Calculated properties

Compound & Case & Theory & Remark & Initial-state contribution to the O 1s binding energy shift from the average over O atoms in the defect-free film [eV] & Initial-state oxygen 1s core-electron binding energy minus that of the same atom without the defect [eV] \\
\hline
non-crystalline In–Ga–Zn oxide with [In]:[Ga]:[Zn] = 1:3:6 & O atom (bonded to 4 Zn; 3.40 Å from the defect) at interstitial H (charge -1; as H on metal; nearest metals Zn at 1.6 Å, Zn at 1.7 Å, Zn at 2.9 Å, Zn at 3.1 Å and Zn at 3.2 Å) & r²SCAN & not checked against measurements; a learned potential made the glass; usually not the lowest form at this charge; includes a lasting rearrangement of the glass; without the cell's charged background, about 0.2 eV higher per unit of positive charge; with the core hole its sign may differ & -0.10 & 0.08 \\
amorphous In-Zn oxide (In:Zn = 1:5) & O atom (bonded to 4 Zn; 2.70 Å from the defect) at an O vacancy holding one H (charge -1; as H on metal; the missing O was bonded to 1 In and 3 Zn; nearest metals Zn at 1.8 Å, Zn at 2.0 Å, Zn at 2.2 Å, In at 2.7 Å and Zn at 3.0 Å) & r²SCAN & not checked against measurements; a learned potential made the glass; it may ionize in a larger cell; metals trap two of the electrons, and in HSE06 such forms are almost never as stable as charge +1; includes a lasting rearrangement of the glass; without the cell's charged background, about 0.2 eV higher per unit of positive charge; with the core hole its sign may differ & -0.14 & 0.05 \\
amorphous indium zinc oxide with an atomic In:Zn ratio of 2:1 & O atom (bonded to 4 In; 3.00 Å from the defect) at an O vacancy (charge 0; the missing O was bonded to 3 In and 1 Zn; nearest metals In at 1.2 Å, In at 2.2 Å, In at 2.4 Å, Zn at 2.6 Å and In at 3.6 Å) & r²SCAN & not checked against measurements; a learned potential made the glass; it may ionize in a larger cell; with the core hole its sign may differ & 0.47 & 0.20 \\
amorphous indium gallium oxide with an atomic In:Ga ratio of 1:5 & O atom (bonded to 3 Ga; 2.48 Å from the defect) at an O vacancy holding two H (charge 0; as two H on metals; the missing O was bonded to 1 In and 2 Ga; nearest metals Ga at 2.0 Å, In at 2.0 Å, Ga at 2.4 Å, Ga at 3.0 Å and Ga at 3.2 Å) & r²SCAN & not checked against measurements; a learned potential made the glass; with the core hole its sign may differ & 0.23 & 0.26 \\
amorphous indium gallium oxide with an atomic In:Ga ratio of 2:1 & O atom (bonded to 3 Ga; 2.50 Å from the defect) at an O vacancy holding one H (charge -1; as H on metal; the missing O was bonded to 2 In and 1 Ga; nearest metals Ga at 1.6 Å, In at 1.9 Å, In at 2.4 Å, In at 3.1 Å and Ga at 3.1 Å) & r²SCAN & not checked against measurements; a learned potential made the glass; metals trap two of the electrons, and in HSE06 such forms are almost never as stable as charge +1; without the cell's charged background, about 0.2 eV higher per unit of positive charge; with the core hole its sign may differ & 0.36 & -0.09 \\
amorphous indium zinc oxide with an atomic In:Zn ratio of 5:1 & O atom (bonded to 4 In; 3.30 Å from the defect) at an O vacancy (charge +2; the missing O was bonded to 4 In; nearest metals In at 2.1 Å, In at 2.4 Å, In at 2.6 Å, In at 3.1 Å and In at 3.1 Å) & r²SCAN & not checked against measurements; a learned potential made the glass; without the cell's charged background, about 0.2 eV higher per unit of positive charge; with the core hole its sign may differ & 0.44 & 0.12 \\
non-crystalline In–Ga–Zn oxide with [In]:[Ga]:[Zn] = 2:1:2 & O atom (bonded to 2 In and 1 Zn; 3.94 Å from the defect) at interstitial H (charge -1; as H on metal; nearest metals Zn at 1.7 Å, Ga at 2.0 Å, Zn at 2.0 Å, Ga at 3.1 Å and Zn at 3.2 Å) & r²SCAN & not checked against measurements; a learned potential made the glass; usually not the lowest form at this charge; without the cell's charged background, about 0.2 eV higher per unit of positive charge; with the core hole its sign may differ & -0.28 & -0.26 \\
non-crystalline In–Ga–Zn oxide with [In]:[Ga]:[Zn] = 3:1:1 & O atom (bonded to 4 In; 3.55 Å from the defect) at an O vacancy holding one H (charge -1; as H on metal; the missing O was bonded to 2 In and 1 Ga; nearest metals In at 2.0 Å, Ga at 2.2 Å, In at 2.3 Å, In at 3.4 Å and Ga at 3.6 Å) & r²SCAN & not checked against measurements; a learned potential made the glass; metals trap two of the electrons, and in HSE06 such forms are almost never as stable as charge +1; without the cell's charged background, about 0.2 eV higher per unit of positive charge; with the core hole its sign may differ & 0.43 & 0.02 \\
amorphous In-Ga oxide (In:Ga = 1:2) & O atom (bonded to 1 In and 2 Ga; 3.50 Å from the defect) at interstitial H (charge +1; as a hydroxyl; nearest metals Ga at 2.4 Å, In at 2.6 Å, In at 2.7 Å, In at 2.9 Å and Ga at 3.1 Å) & r²SCAN & not checked against measurements; a learned potential made the glass; without the cell's charged background, about 0.2 eV higher per unit of positive charge; with the core hole its sign may differ & 0.07 & 0.10 \\
amorphous gallium zinc oxide with an atomic Ga:Zn ratio of 5:1 & O atom (bonded to 3 Ga; 2.60 Å from the defect) at interstitial H (charge -1; as a hydroxyl; nearest metals Ga at 2.4 Å, Ga at 2.5 Å, Ga at 2.8 Å, Ga at 3.0 Å and Ga at 3.2 Å) & r²SCAN & not checked against measurements; a learned potential made the glass; metals trap two of the electrons; includes a lasting rearrangement of the glass; without the cell's charged background, about 0.2 eV higher per unit of positive charge; with the core hole its sign may differ & -0.97 & -0.26 \\
non-crystalline In–Ga–Zn oxide with [In]:[Ga]:[Zn] = 4:1:1 & O atom (bonded to 2 In and 2 Zn; 2.97 Å from the defect) at an O vacancy (charge 0; the missing O was bonded to 3 In and 2 Zn; nearest metals In at 1.5 Å, In at 2.3 Å, In at 2.4 Å, Zn at 2.4 Å and Zn at 2.5 Å) & r²SCAN & not checked against measurements; a learned potential made the glass; with the core hole its sign may differ & 0.50 & 0.25 \\
amorphous gallium zinc oxide with an atomic Ga:Zn ratio of 1:5 & O atom (bonded to 4 Zn; 3.35 Å from the defect) at an O vacancy holding one H (charge +1; as H on metal; the missing O was bonded to 4 Zn; nearest metals Zn at 1.6 Å, Zn at 2.0 Å, Zn at 2.1 Å, Zn at 2.9 Å and Zn at 3.5 Å) & r²SCAN & not checked against measurements; a learned potential made the glass; without the cell's charged background, about 0.2 eV higher per unit of positive charge; with the core hole its sign may differ & 0.12 & 0.07 \\